Calculated properties

formula  space group  system  functional  calculated bandgap [eV]  measured
CdZnTe2  R3m  -3.6% biaxial strain in the (0001) plane, other dimensions held  HSE06@PBE  1.50  -
Ga4Al2P5Sb  Cm  +1.6% (010) biaxial strain  HSE06@PBE  1.09  -
Hf5CN4  R-3m  -0.8% (0001) biaxial strain  DFT (LDA)  0.00  -
h-boron nitride  P6_3/mmc  ε = +1.5% along [1-100], all other strain components zero  DFT (LDA)  3.34  unstrained BN (hexagonal, P63/mmc): band gap = 6.4 eV (approximate)
barium chloride  P-3m1  -  DFT (LDA)  4.58  -
CsCdI2Br  Pmmm  ε = +2.4% along [010], all other strain components zero  HSE06@PBE  2.23  -
cubic hafnia  Fm-3m  at a pressure of 6 GPa  HSE06@PBE  5.56  HfO2 (phase not stated): band gap = 5.6 eV (approximate, gate dielectric)
NaAlSiO4  P6_3  -  HSE06@PBE  5.83  -
Cd2HgS2Se  P3m1  +1.6% biaxial strain in the (0001) plane, other dimensions held  optB86b-vdW  0.00  -
ordered CsAgSi0.5Ge0.5O3  C2  -  DFT-HSE06  2.94  -
ZrSi2N4  P2_1/m  -  DFT-PBE  1.87  -
YScGaN3  P3m1  fixed YScInN3 cell  PW91  1.02  -
molybdenum disulphide  -  two-dimensional crystal  GLLB-SC  2.46  -
ZnSnO2  P4mm  -  PBEsol+D3  1.40  -
ordered As2S0.5Se2.5  -  two-dimensional crystal  HSE06@PBE  1.26  -
Ga4TeSe2S  P3m1  P3m1 order with 25% unlike pairs  DFT (LDA)  0.45  -